one-shot HSE06 on r2SCAN+rVV10 orbitals and geometries run on unsupported (101) nanosheet comprising 6 cationic layers of t-HfO2 (P42/nmc), indexed on a 3.6 × 3.6 × 5.2 Å cell, with 2 H2O taken up on each face, doped with 1 La for Hf and 1 interstitial H per 45 Å² cell, dopants in the outermost cation layer at the face with the lower vacuum level before doping (remark: the same calculation in r2SCAN+rVV10 missed its lab check; includes the doped film's leaving its phase) finished: E_seg vs. slab center (negative favors segregation) = -1.836 eV per La
r2SCAN on r2SCAN+rVV10 geometries run on unsupported (101) nanosheet comprising 6 cationic layers of t-Hf0.5Zr0.5O2 (P42/nmc), indexed on a 3.6 × 3.6 × 5.2 Å cell, Hf and Zr in alternate planes, with 2 H2O taken up on each face, doped with 1 La for Hf and 1 interstitial H per 45 Å² cell, dopants in the second cation layer at the face with the higher vacuum level before doping (remark: the same calculation in r2SCAN+rVV10 missed its lab check) finished: E_seg vs. slab center (negative favors segregation) = -0.498 eV per La